First-principles data

TaNbCSe2 in P3m1 | rev-vdW-DF2 | energy of formation -0.86 eV per atom
Sc4GeO8 in C2/m | SevenNet-l3i5 (machine-learned potential) | energy of formation -3.01 eV per atom
orthorhombic Sc3SbTe2 in Immm | r²SCAN+D3(BJ)+SOC (remark: doubtful: it includes the strain energy of another functional's geometry) | energy of formation -1.29 eV per atom
tetragonal MgLa2 intermetallic in I4/mmm | HSE06 (remark: doubtful: it includes the strain energy of another functional's geometry) | energy of formation -0.07 eV per atom
Ca2AuAs in Fm-3m | LDA | energy of formation -1.03 eV per atom
HgMnSeTe in P3m1 | r²SCAN (remark: not the ground state) | energy of formation -0.47 eV per atom
VWIr2 in Cmmm | SevenNet-0 (machine-learned potential) | energy of formation -0.45 eV per atom
monoclinic sodium gold tin selenide (NaAuSnSe2) in P2/c | MACE-MPA-0 (machine-learned potential) | energy of formation -0.53 eV per atom
Ag2Cu3 in R-3m | optB88-vdW | energy of formation 0.16 eV per atom
rhombohedral beryllium zinc telluride (BeZn3Te4) in R3m | PBEsol | energy of formation -0.37 eV per atom
orthorhombic iron iridium silicide (FeIrSi8) in Cmmm | SevenNet-0 (machine-learned potential) | energy of formation -0.28 eV per atom
trigonal lanthanum aluminum sulfide (La3AlS6) in P3m1 | PBEsol | energy of formation -1.72 eV per atom
hexagonal LaGeAl in P-6m2 | r²SCAN | energy of formation -0.79 eV per atom
BaGaAlS4 in P4/nbm | rMS-RPBEl | energy of formation -1.35 eV per atom
anti-CdI2-type W2C | LAK | energy of formation 0.12 eV per atom [measured: formation enthalpy = -26.4 kJ/mol (298 K)]
cubic perovskite BaMoO3 in Pm-3m | r²SCAN | energy of formation -2.62 eV per atom [measured: formation enthalpy = -1234 kJ/mol]
MgSc2O4 in Fd-3m | LAK (remark: doubtful: it includes the strain energy of another functional's geometry) | energy of formation -3.62 eV per atom
RuAu3 in Pm-3m | BEEF-vdW | energy of formation 0.44 eV per atom
hexagonal Cu6InAl intermetallic in P-6m2 | HSE06 (remark: doubtful: it includes the strain energy of another functional's geometry) | energy of formation -0.09 eV per atom
orthorhombic Pt5Ag intermetallic in Cmmm | PBEsol | energy of formation 0.02 eV per atom
Ta2W2Cu in I4/mmm | HSE06 | energy of formation 0.08 eV per atom
monoclinic thallium thorium tin sulfide (Tl2ThSnS4) in P2/m | r²SCAN+SOC | energy of formation -1.11 eV per atom
tetragonal potassium gallium iodide (K4GaI5) in I4 | AM05 (remark: doubtful: it includes the strain energy of another functional's geometry) | energy of formation -1.28 eV per atom
orthorhombic zinc tin oxide (Zn2SnO4) in Cmmm | RPA@r²SCAN | energy of formation -1.77 eV per atom
rhombohedral lanthanum indium fluoride (LaInF6) in R-3 | PBEsol | energy of formation -3.28 eV per atom
tetragonal SrGeN2 in I-42d | PET-OMat-S+D3(BJ) (machine-learned potential) | energy of formation -0.74 eV per atom
monoclinic VAg4 intermetallic in C2/m | PET-OMat-S (machine-learned potential) | energy of formation 0.24 eV per atom
triclinic RbAuSe2O8 in P-1 | r²SCAN+D3(BJ)-ATM (remark: doubtful: it includes the strain energy of another functional's geometry) | energy of formation -0.80 eV per atom
monoclinic SnPt2S2Se4 in C2/m | HSE06+D3(BJ) | energy of formation -0.52 eV per atom
hexagonal beryllium oxide (BeO) in P6_3/m | GAM | energy of formation -2.09 eV per atom [measured: BeO (wurtzite, P63mc): formation enthalpy = -609.6 kJ/mol (298 K)]
rhombohedral silver rhodium sulfide (AgRhS2) in R-3m | SOGGA | energy of formation -0.37 eV per atom
rhombohedral CdMg4S2Se3 in R3m | r²SCAN | energy of formation -1.38 eV per atom